Simulation summary

| Compound | Space group | System | experiment | Method | Remark | Surface formation energy [J/m^2] |
|---|---|---|---|---|---|---|
| In3Al2AsSb4 | I-4m2 | (100) surface, 8.9 Å film | - | r²SCAN | - | 0.49 |
| NbV4Pt5(110) surface | #123 | 7.6 Å film | - | r2SCAN+SOC | doubtful: it includes the strain energy of another functional's geometry | 2.76 |
| Pt | I4/mmm | (110) surface, 16.6 Å film | Pt (Fm-3m): mean surface energy = 2.28 J/m² (at the melting point) | r2SCAN+SOC | doubtful: it includes the strain energy of another functional's geometry | 1.55 |
| AuSn2Bi(11-20) surface | #160 | 4.3 Å film | - | r²SCAN | - | 0.39 |
| CoNi3Cu3 | R3m | (11-20) surface, 3.7 Å film | - | r²SCAN | - | 2.18 |
| Cs2TlAs(010) surface | #38 | 8.4 Å film | - | PBEsol | - | 0.30 |
| HfRh6Al5 | Cmmm | (010) surface, 6.3 Å film | - | PBEsol | - | 2.12 |
| Ru2PtGa3(101) surface | #123 | 8.6 Å film | - | HSE06 | doubtful: it includes the strain energy of another functional's geometry | 2.20 |
| Cs2AgCl(001) surface | #63 | 4.9 Å film | - | PBEsol | - | 0.19 |
| CuSnSb(110) surface | #216 | 6.9 Å film | - | r²SCAN | - | 0.40 |
| MgScS2(10-10) surface | #166 | 10.4 Å film | - | PET-MAD-S 1.6 (machine-learned potential) | - | 1.11 |
| TlCoBiCl6 | P312 | (11-20) surface, 10.0 Å film | - | r²SCAN | doubtful: the cell isn't fully relaxed | 0.17 |
| CaMgCu(100) surface | #57 | 11.4 Å film | - | HSEsol | doubtful: it includes the strain energy of another functional's geometry | 0.67 |
| V3SiC(001) surface | #62 | 11.1 Å film | - | rev-vdW-DF2 | doubtful: it includes the strain energy of another functional's geometry | 2.99 |
| TaRhSi(100) surface | #62 | 9.5 Å film | - | PBEsol | - | 3.30 |
| CaPdIn2(001) surface | #63 | 11.6 Å film | - | r²SCAN | - | 1.11 |